MgSrRaP₂ (Cmc2₁, orthorhombic)
functional: TASK
calculated excess of the least direct gap over the band gap in TASK: 0.20 eV

CeCs₂O₃ (Cmc2₁, orthorhombic)
functional: TASK
calculated excess of the least direct gap over the band gap in TASK: 0.00 eV

Cu2WSe4 (I-42m)
functional: TASK
calculated excess of the least direct gap over the band gap in TASK: 0.15 eV

ZnCd₄Se₅ (I-4, tetragonal)
functional: TASK
calculated excess of the least direct gap over the band gap in TASK: 0.00 eV